Crystal & Space group & Case & Method & Remark & Result \\
\hline
clean NiAl(110) slab & - & reacted XeF2 (split into Xe (with no bond to the surface) and 2 × F (on Al)), 1.08 nm⁻² coverage & r2SCAN on r2SCAN+rVV10 geometries & other products may be lower & surface work function in the presence of the adsorbate 4.84 eV \\
p(2×1)-O/Mo(110) (0.5 ML, threefold hollow) & - & In atom (bonded to 3 C, and to O of the surface) of intact adsorbed InMe3, 0.89 nm⁻² coverage & r2SCAN+rVV10 & at best metastable, as a reacted form is lower & shortest In-C bond distance 2.16 angstrom; longest In–C bond 2.22 angstrom; In–O bond length to the surface 2.40 angstrom; vertical distance above the highest heavy atom of the adsorbate-free surface 2.3 angstrom \\
a-Al2O3 with an OH site density of 7.2 sites/nm² & - & reaction [C4H10O3Si]H* + MoO2Cl2 → [C4H10O3Si]MoO2Cl* + HCl at a full inhibitor layer of butyltrihydroxysilane (bound by Si(nBu)(OH)3 + OH* → SiC4H11O3* + H2O; 3.6 per nm²), less one molecule per cell,, 1.11 nm² supercell, gas pressure 10 Pa & transition-state theory on rev-vdW-DF2//r2SCAN+rVV10 & not checked against measurements; an unconfirmed saddle; one patch of a glass that a learned potential made; the reference layer relaxed to a lower form; the slab has a lower form; with estimated vibrations & common logarithm of the forward reaction rate coefficient (per second, from the adsorbed state) at 400 °C 5.1 \\
wurtzite BeO & - & B-for-Be substitution next to the H interstitial, charge -2, C1 symmetry, local vibrational mode: the 2nd highest of 3, a bend or wag of H across its bond to B & HSE06 at r2SCAN's lattice & - & wave number within the harmonic approximation 1309 1/cm \\
Ag in place of one Ir atom 0.6 Å below the Si-terminated IrSi(011) surface & - & axes b < a < c & rev-vdW-DF2 & this method missed its lab check on pure metals & energy to replace one iridium atom with silver using the elemental solids as reservoirs 0.85 eV; segregation energy ΔE_seg referenced to a like site 3.5 Å beneath the surface (negative values favour this site) -0.43 eV \\
amorphous Al2O3 on the (001) surface of bixbyite In2O3 & - & O atom (bonded to 1 H at 0.96 Å and 2 Al at 1.81 to 1.87 Å; bonded to the added H; 3.6 Å into the amorphous Al2O3 from the interface) at interstitial H (charge +1; 4.2 Å into the amorphous Al2O3 from the interface) in a stack & r2SCAN ΔSCF on HSE06 geometries & atoms' shifts narrowly missed their lab check; one small model of the interface; includes a wider rearrangement of the stack & ΔEB(O 1s) relative to the same atom in the defect-free system 2.44 eV \\
gas-phase reaction [BaEt2]2 → 2 BaEt2 & - & - & r2SCAN-D4//PBE0-D3(BJ) & not checked against measurements & Δ_dissH(298 K) 196.9 kJ/mol \\
amorphous mixed oxide of indium, gallium and zinc in the atomic proportions 2:2:1 & - & O atom (neighbours Zn at 1.93 Å (which has 4 O), Zn at 1.96 Å (4 O), In at 2.05 Å (6 O); 2.9 Å from the defect) at interstitial H (charge -1; as H on metal; nearest metals In at 1.8 Å, Ga at 2.7 Å, In at 2.9 Å, Ga at 3.3 Å and Ga at 3.7 Å) & r²SCAN & not checked against measurements; a learned potential made the glass; usually not the lowest form at this charge; includes a lasting rearrangement of the glass; without the cell's charged background, about 0.2 eV higher per unit of positive charge; with the core hole its sign may differ & initial-state chemical shift of the O 1s binding energy from its mean in the defect-free film -0.53 eV; change in the atom's initial-state O 1s binding energy on introducing the defect 0.19 eV \\
cubic W & Im-3m, no. 229 & Ru impurity & PBEsol on r2SCAN geometries & the same calculation in r2SCAN missed its lab check on differences between solutes & Q_vac (equilibrium, from the most stable site) 4.58 eV \\
hexagonal TaSi2 & P6_222, no. 180 & native Ta interstitial & r2SCAN + transition-state theory with r2SCAN vibrations & this method missed its lab check on diffusion in compounds; a lower path may exist & log10 of the basal-plane defect diffusion coefficient in cm²/s at 300 °C -9.9 \\
4H-SiC & - & Co-for-C substitution, 4H polytype, C k site, charge state -1, off-site Co resembling an interstitial-vacancy pair, free-carrier scattering neglected, directionally averaged & PBEsol (partly with r2SCAN force constants) + T-matrix and Boltzmann transport & the same calculation in r2SCAN missed its lab check on dopants that give free carriers; the defect's scattering is probably a little low; from a small supercell, whose images affect the defect strongly & defect concentration giving ΔκL/κL,0 = −10% at 300 K 1.4e+18 cm^-3; defect concentration giving ΔκL/κL,0 = −50% at 300 K 2.7e+19 cm^-3 \\
clean β-Si3N4(0001) surface & - & band of the torsion of CH3 bonded to C (mixed with the torsion of CH3 bonded to N; one mode per cell) at the reacting site after the step Hf(NEtMe)4 → Hf(NEtMe)3* + NEtMe*, cell area 1.5 nm² & rev-vdW-DF2 & such values missed their lab check in r2SCAN+rVV10; the product may have lower forms; less sure, as it couples to atoms that were held & wave number (harmonic) 296 1/cm \\
2H-MoTe2 & - & Se-for-Te substitution, each chemical potential set to the energy per atom of the pure element & HSE06 & not checked against measurements & defect formation energy at mid-gap -0.53 eV; stable charge state q at midgap EF 0.00 e; formation energy in the 0 charge state with the Fermi level at the valence band maximum -0.53 eV \\
amorphous mixed oxide of indium, gallium and zinc in the atomic proportions 1:2:1 & - & O atom (bonded to 2 Ga and 1 Zn; 2.53 Å from the defect) at interstitial H (charge -1; as H on metal; nearest metals In at 1.8 Å, Ga at 2.2 Å, Ga at 2.7 Å, Zn at 3.1 Å and In at 3.1 Å) & LAK on r2SCAN geometries & such values missed their lab check; a learned potential made the glass; usually not the lowest form at this charge & C_Q (e²qQ/h) of ¹⁷O 5.47 MHz \\
cleavage of chlorine from surface-bound Nb(CH3)Cl, with Nb(CH3) and Cl both staying adsorbed, on NbSi2(10-12) terminated by silicon & - & - & rev-vdW-DF2 & - & Nb–Cl distance in the transition state, breaking bond 3.46 angstrom; modulus of the imaginary harmonic frequency of the transition structure on a rigid slab 81 1/cm; net adsorbate charge at the transition state from Bader analysis 0.09 e; zero-point energy correction to the forward activation energy -0.06 eV \\
gas-phase dissociation TaF5(NHMe2) → TaF5 + HNMe2 & - & - & PBE0-D3(BJ)//ωB97X-D3(BJ) & not checked against measurements & BDE(0 K) 1.44 eV \\